We ran r2SCAN meta-GGA on Zr2AlN (space group R-3m, no. 166) and found that its permittivity at 633 nm (ε1) is 3.8 and its permittivity at 633 nm (ε2) is 23. When FePdAu (space group Cmcm, no. 63) is calculated with r2SCAN meta-GGA, the permittivity at 633 nm (ε1) is -4.4 and the permittivity at 633 nm (ε2) is 18. When HfNbMn2 (space group P4/mmm, no. 123) is calculated with r2SCAN meta-GGA, the permittivity at 633 nm (ε1) is 8.8 and the permittivity at 633 nm (ε2) is 40. When FeRhAl2 (space group I4/mmm, no. 139) is calculated with r2SCAN meta-GGA, the permittivity at 633 nm (ε1) is -5.1 and the permittivity at 633 nm (ε2) is 22. When La2IrZn (space group Amm2, no. 38) is calculated with r2SCAN meta-GGA, the permittivity at 633 nm (ε1) is 1.4 and the permittivity at 633 nm (ε2) is 17. When MoPd3 (space group R-3m, no. 166) is calculated with r2SCAN meta-GGA, the permittivity at 633 nm (ε1) is -14 and the permittivity at 633 nm (ε2) is 34. We ran r2SCAN meta-GGA on SrAg3Ge (space group P4/nmm, no. 129) and found that its permittivity at 633 nm (ε1) is -4.3 and its permittivity at 633 nm (ε2) is 26. When MgAg6 (space group R-3m, no. 166) is calculated with r2SCAN meta-GGA, the permittivity at 633 nm (ε1) is -19 and the permittivity at 633 nm (ε2) is 1.6. When Zr3Cu (space group Cmcm, no. 63) is calculated with r2SCAN meta-GGA, the permittivity at 633 nm (ε1) is -4.3 and the permittivity at 633 nm (ε2) is 24. When TiFeGe (space group I4/mmm) is calculated with r2SCAN meta-GGA, the permittivity at 633 nm (ε1) is 2.2 and the permittivity at 633 nm (ε2) is 20. When K3Sb2 (space group C2/c, no. 15) is calculated with r2SCAN+rVV10, the permittivity at 633 nm (ε1) is 4.7 and the permittivity at 633 nm (ε2) is 1.6. When SrYMgIn (space group F-43m, no. 216) is calculated with r2SCAN meta-GGA, the permittivity at 633 nm (ε1) is -4.8 and the permittivity at 633 nm (ε2) is 19.